First-principles data

* dried amorphous SiO2, with strained, exposed Si and 1.4 free OH per nm², O atom (bonded to S, and to Si of the surface) of intact adsorbed MeSO3H, coverage 0.69 per nm²: PBEsol ΔSCF on r2SCAN+rVV10 geometries (remark: its lab check passed, but had no case like this; one small patch, and a learned potential made the glass; the surface is metastable, as it has a lower form; at best metastable, as a reacted form is lower) O 1s binding energy (referenced to the vacuum level of the adsorbate-free surface, calibrated to one measured line) 539.69 eV, XPS chemical shift of O 1s from the substrate component 1.52 eV
* hydroxylated monoclinic HfO₂(-111) surface (2.3 terminal OH/nm², 2.3 bridging OH/nm²), surface O atom (bonded to 2 Hf, and to Al of the adsorbate; accepting an H bond from O; 0.6 Å below the adsorbate-free surface's top heavy atom) beside intact adsorbed AlEt3, adsorbed at an areal density of 0.76/nm²: HSE06 ΔSCF on r2SCAN+rVV10 geometries (remark: its lab check passed, but had no case like this; a bond of the surface opens) O 1s binding energy (referenced to the vacuum level of the adsorbate-free surface, calibrated to one measured line) 535.28 eV, XPS chemical shift of O 1s from the substrate component 0.09 eV
* hydroxylated α-Al₂O₃(0001) surface with 15.3 bridging OH groups per nm², surface O atom (bonded to H and 2 Al, and to Al of the adsorbate; 0.1 Å above the adsorbate-free surface's top heavy atom) beside the adsorbed product of the step O-H* + O-AlMeCl* → (O)2AlCl* + CH4 (earlier: AlMe2Cl monomer binds at O-H and loses Me as CH4), adsorbed at an areal density of 0.73/nm²: PBEsol ΔSCF on r2SCAN+rVV10 geometries (remark: its lab check passed, but had no case like this; the product may have lower forms) O 1s binding energy (referenced to the vacuum level of the adsorbate-free surface, calibrated to one measured line) 537.22 eV, XPS chemical shift of O 1s from the substrate component 2.88 eV